Calculated properties

crystal & system & method & remark & result \\
\hline
atomic N adsorbed on α-quartz SiO2(0001) with 9.7 F per nm² & coverage 0.70 per nm² & r2SCAN+rVV10 & at best metastable, as a reacted form is lower in r2SCAN+rVV10 & substrate deformation energy E$_{def}$,sub 0.00 eV; adsorbate-slab interaction energy, excluding deformation energies -0.09 eV; adsorption energy contribution from nonlocal vdW correlation -0.06 eV; change in zero-point energy upon adsorption 0.01 eV \\
NH$_{2}$ on hydroxylated SrO-terminated tetragonal SrTiO$_{3}$(001) with 3.3 μ2-OH (Sr–OH–Sr) and 3.3 lattice OH per nm² & coverage 0.83 per nm², intact & r2SCAN+rVV10 & the real surface's reconstruction is left out; the surface is metastable, as it has a lower form & substrate deformation energy E$_{def}$,sub 0.12 eV; adsorbate contribution to the deformation energy 0.00 eV; adsorbate-slab interaction energy, excluding deformation energies -0.85 eV; adsorption energy contribution from nonlocal vdW correlation -0.12 eV; change in zero-point energy upon adsorption 0.11 eV; largest harmonic wavenumber of the adsorbed species 3426 cm-1 \\
benzene adsorbed on Si(111), with one H on each top Si atom & coverage 0.87 per nm², intact & r2SCAN+rVV10 & - & substrate deformation energy E$_{def}$,sub 0.00 eV; adsorbate contribution to the deformation energy 0.00 eV; adsorbate-slab interaction energy, excluding deformation energies -0.31 eV; adsorption energy contribution from nonlocal vdW correlation -0.23 eV \\
SiH$_{2}$Cl$_{2}$ adsorbed on fluorinated MgO(111) with 13.1 bridging F per nm² & coverage 1.09 per nm², intact & r2SCAN+rVV10 & - & substrate deformation energy E$_{def}$,sub 0.00 eV; adsorbate contribution to the deformation energy 0.00 eV; adsorbate-slab interaction energy, excluding deformation energies -0.28 eV; adsorption energy contribution from nonlocal vdW correlation -0.20 eV; change in zero-point energy upon adsorption 0.01 eV; largest harmonic wavenumber of the adsorbed species 2281 cm-1 \\
SiMe3Cl adsorbed on GaN(10-10), with one OH on each top Ga and one H on each top N & coverage 1.01 per nm², intact & r2SCAN+rVV10 & at best metastable, as a reacted form is lower in r2SCAN+rVV10 & substrate deformation energy E$_{def}$,sub 0.08 eV; adsorbate contribution to the deformation energy 0.02 eV; adsorbate-slab interaction energy, excluding deformation energies -0.65 eV; adsorption energy contribution from nonlocal vdW correlation -0.35 eV \\
W(CO)$_{6}$ adsorbate on a substrate-free WS$_{2}$ monolayer & coverage 0.72 per nm², intact & r2SCAN+rVV10 & - & substrate deformation energy E$_{def}$,sub 0.00 eV; adsorbate contribution to the deformation energy 0.01 eV; adsorbate-slab interaction energy, excluding deformation energies -0.38 eV; adsorption energy contribution from nonlocal vdW correlation -0.33 eV \\
SiH2(NEt2)2 adsorbed on bare Pt(111) & coverage 0.60 per nm², intact & r2SCAN+rVV10 & at best metastable, as a reacted form is lower in r2SCAN+rVV10 & substrate deformation energy E$_{def}$,sub 0.02 eV; adsorbate contribution to the deformation energy 0.38 eV; adsorbate-slab interaction energy, excluding deformation energies -2.08 eV; adsorption energy contribution from nonlocal vdW correlation -0.96 eV \\
Sn(NMe2)4 adsorbed on fluorinated bixbyite In2O3(111), with 3.4 bridging F per nm² & coverage 0.56 per nm², intact & r2SCAN+rVV10 & a bond of the surface opens & substrate deformation energy E$_{def}$,sub 1.18 eV; adsorbate contribution to the deformation energy 1.09 eV; adsorbate-slab interaction energy, excluding deformation energies -5.21 eV; adsorption energy contribution from nonlocal vdW correlation -0.98 eV \\
Mo(CO)6 adsorbed on chlorinated rutile TiO2(110), with 2.6 terminal Cl and 2.6 bridging Cl per nm² & coverage 0.87 per nm², intact & r2SCAN+rVV10 & - & substrate deformation energy E$_{def}$,sub 0.11 eV; adsorbate contribution to the deformation energy 0.06 eV; adsorbate-slab interaction energy, excluding deformation energies -1.05 eV; adsorption energy contribution from nonlocal vdW correlation -0.51 eV \\
C$_{2}$H$_{4}$ adsorbate on the clean (111) surface of aluminum & coverage 0.91 per nm², intact & r2SCAN+rVV10 & - & substrate deformation energy E$_{def}$,sub 0.31 eV; adsorbate contribution to the deformation energy 2.31 eV; adsorbate-slab interaction energy, excluding deformation energies -3.06 eV; adsorption energy contribution from nonlocal vdW correlation -0.16 eV; change in zero-point energy upon adsorption 0.01 eV; largest harmonic wavenumber of the adsorbed species 3070 cm-1 \\
N$_{2}$O adsorbate on dimerized Si$_{0.5}$Ge$_{0.5}$(100), 2×1 reconstruction, every dimer atom carrying exactly one Cl & coverage 0.82 per nm², intact & r2SCAN+rVV10 & one random arrangement of the alloy; at best metastable, as a reacted form is lower in r2SCAN+rVV10 & substrate deformation energy E$_{def}$,sub 0.09 eV; adsorbate contribution to the deformation energy 0.00 eV; adsorbate-slab interaction energy, excluding deformation energies -0.34 eV; adsorption energy contribution from nonlocal vdW correlation -0.21 eV; change in zero-point energy upon adsorption 0.03 eV; largest harmonic wavenumber of the adsorbed species 2357 cm-1 \\
adsorbed acacH (enol) on the bare InAs(110) surface & coverage 0.64 per nm², intact & r2SCAN+rVV10 & - & substrate deformation energy E$_{def}$,sub 0.07 eV; adsorbate contribution to the deformation energy 0.05 eV; adsorbate-slab interaction energy, excluding deformation energies -1.17 eV; adsorption energy contribution from nonlocal vdW correlation -0.36 eV \\